Simulation summary

Compound & Case & Theory & Remark & +5/+4 trap level above the valence band edge of amorphous InGaZnO$_4$ [eV] & +4/+3 trap level above the valence band edge of amorphous InGaZnO$_4$ [eV] & +3/0 trap level above the valence band edge of amorphous InGaZnO$_4$ [eV] \\
\hline
an O vacancy with 2 N in place of 2 O beside it near the interface of amorphous Al2O3 on amorphous InGaZnO4 & 6.4 Å into the amorphous InGaZnO4 from interface 1 & TASK & one site in one model; the glass itself may hold the carrier; includes a wider rearrangement of the stack; an unsure charge correction; the same calculation in HSE06 missed its lab check & 0.44 & 0.93 & 0.67 \\